{"compound": "tetragonal RbMg4Sb3", "space_group": "P4/mmm", "method": "PBEsol", "hole mass (harmonic mean over directions) [m_e]": 0.520, "shear modulus (Hill average) [GPa]": 11.89, "Young's modulus (Hill average) [GPa]": 30.44, "elastic constant C11 [GPa]": 61.25, "elastic constant C12 [GPa]": 9.62}
{"compound": "trigonal AlAsGeSe", "space_group": "P3m1", "method": "mTASK", "hole mass (harmonic mean over directions) [m_e]": 0.545}
{"compound": "rhombohedral KMgN3O6", "space_group": "R3", "method": "r2SCAN", "remark": "doubtful", "hole mass (harmonic mean over directions) [m_e]": 4.477}
{"compound": "monoclinic Be2Ge2P3Sb", "space_group": "C2", "method": "r2SCAN", "hole mass (harmonic mean over directions) [m_e]": 0.207}